Calculated properties

Q: What does r2SCAN meta-GGA give for Ba2Cu5Si4 (space group C2/m)?
A: The absorptive part ε_2 of the interband dielectric function averaged from 800 to 2500 nm is 23.

Q: What does r2SCAN meta-GGA give for the Ca-Rh-Ir-Al compound CaRhIr2Al4 (space group R-3m, No. 166)?
A: The absorptive part ε_2 of the interband dielectric function averaged from 800 to 2500 nm is 26.

Task: estimate the r2SCAN meta-GGA result for the Sc-Co-In compound Sc4CoIn3 (space group P4/mmm, No. 123).
Answer: absorptive part ε_2 of the interband dielectric function averaged from 800 to 2500 nm 25

Q: What does r2SCAN meta-GGA give for the Sr-Mg-Ir compound SrMg4Ir2 (space group P4_2/mnm, No. 136)?
A: The absorptive part ε_2 of the interband dielectric function averaged from 800 to 2500 nm is 29.

Q: What does r2SCAN meta-GGA give for the Ti-Nb-In compound Ti3NbIn2 (space group Cmmm, No. 65)?
A: The absorptive part ε_2 of the interband dielectric function averaged from 800 to 2500 nm is 39.

Task: estimate the r2SCAN meta-GGA result for Zr5Ge2Bi2 (space group Cmce, No. 64).
Answer: absorptive part ε_2 of the interband dielectric function averaged from 800 to 2500 nm 36

Q: What does r2SCAN meta-GGA give for the scandium hafnium arsenide ScHfAs2 (space group R-3m, No. 166)?
A: The absorptive part ε_2 of the interband dielectric function averaged from 800 to 2500 nm is 7.6.

Q: What does r2SCAN meta-GGA give for the Zr-Rh-Ir-Zn compound Zr3Rh2IrZn3 (space group P-62m, No. 189)?
A: The absorptive part ε_2 of the interband dielectric function averaged from 800 to 2500 nm is 42.

Task: estimate the r2SCAN meta-GGA result for the tantalum ruthenium silicide TaRuSi (space group P-62m, No. 189).
Answer: absorptive part ε_2 of the interband dielectric function averaged from 800 to 2500 nm 36

Task: estimate the r2SCAN meta-GGA result for the Pt-Cu-Zn compound Pt3Cu2Zn (space group P-3m1, No. 164).
Answer: absorptive part ε_2 of the interband dielectric function averaged from 800 to 2500 nm 30

Q: What does r²SCAN+rVV10 give for the radium nickel antimonide Ra2NiSb2 (space group C2/m, No. 12)?
A: The absorptive part ε_2 of the interband dielectric function averaged from 800 to 2500 nm is 10.

Task: estimate the r2SCAN meta-GGA result for the Sc-Ga-Bi compound Sc6GaBi2 (space group P-62m, No. 189).
Answer: absorptive part ε_2 of the interband dielectric function averaged from 800 to 2500 nm 19